Simulation summary

We ran DFT-LDA on a sheet of TaSSe in R3m (2 layers) (remark: doubtful) and found that its vacuum work function is 6.06 eV.

When Rb₄B₄Se₅S₇ in P1 is calculated with PW91 (remark: doubtful: it includes the strain energy of another functional's geometry), the formation energy from the elements is -0.68 eV per atom.

We ran revPBE on the (110) surface of CsCl-type SiRu in Pm-3m (8.2 Å film) (remark: doubtful: it includes the strain energy of another functional's geometry) and found that its γ_surf is 1.46 J/m2.

We ran PBEsol+D3 on a neutral oxygen vacancy defect (site 2 of 6) in GaAl₃O₆ in Cm (30-atom cell, from the pure elements) (remark: doubtful: it includes the strain energy of another functional's geometry) and found that its formation energy is 5.70 eV.

We ran PBE+D3(BJ) on I substituting for Se in 1T-PtSe2 in P-3m1 (1 in 18) and found that its density of states within about 0.4 eV of the Fermi energy is 0.305 states/eV per atom.

When a (110) slab of HfZrO₄ in I4₁/a (7.2 Å film) is calculated with GGA-PBE, the calculated bandgap energy is 3.61 eV.

We ran vdW-DF2 on gallium at the germanium position (site 2 of 2) in Zr₃Ge₃N₈ in C2 (1 in 6) and found that its total spin moment m_s of the cell is 1 μB and its largest atomic spin magnetic moment is 0.234 μB.

We ran GGA-PBE on a (110) slab of Ru₃Ni in Cmc2₁ (4.5 Å film) and found that its average nearest-neighbor distance ⟨d_NN⟩ is 2.458 Å, its slab thickness between the outermost nuclei is 3.008 Å and its shortest interatomic distance d_min is 2.427 Å.